BaH6LiNaSr (I-4m2, #119) by SevenNet-l3i5 (machine-learned potential) → energy relative to the composition-weighted average of NaLiBa2H6 and NaLiSr2H6 in their Fm-3m forms 5.323 meV per atom